Simulation summary

crystal	symmetry	system	functional	E_vac − EF [eV]	observed
(1 0 2) tetragonal NiSi3P4 surface	I-42m	spin-restricted	r²SCAN	4.83	-
(0 1 2) orthorhombic dichromium boride surface	-	-	r²SCAN	4.44	Cr2B (Fddd): work function = 2.46 eV (extrapolated to 0 K from linear high-temperature dependence)
Mo2P	P21/m	(10-1) surface	r²SCAN	4.43	-
(0 0 1) tetragonal La7Pt20B8 surface	I4/mmm	-	r²SCAN	1.46	-
Al2Ti4N3	P-3m1	(01-13) surface	r²SCAN	3.39	-
(0 0 1) tetragonal LaZrAs surface	P4/nmm	-	r²SCAN	2.59	-
(10-11) rhombohedral LaMo6Te8 surface	R-3	-	r²SCAN	4.44	-
(1 1 1) orthorhombic OsGa2 surface	Fddd	-	r²SCAN	4.56	-
(1 1 3) tetragonal Sc2ZrTaOs4 surface	P4/mmm	-	r²SCAN	4.02	-
(20-21) NiAs-type platinum monobismuthide surface	-	-	r2SCAN+rVV10	4.49	-
(1 0 0) tetragonal LaNi2As2 surface	P4/nmm	spin-restricted	r²SCAN	3.91	-
(10-12) hexagonal EuAl3 surface	P63/mmc	-	r²SCAN	3.18	-
(0 0 1) tetragonal Pt4Cu2ZnAl surface	P4/mmm	-	r²SCAN	4.38	-
(1 1 1) tetragonal PtCuBe2 surface	P4/mmm	-	r²SCAN	5.18	-
Mg2NiPt	Fm-3m	(111) surface	r²SCAN	3.89	-
(3 1 -2) monoclinic Sc8C5 surface	C2/m	-	r²SCAN	3.05	-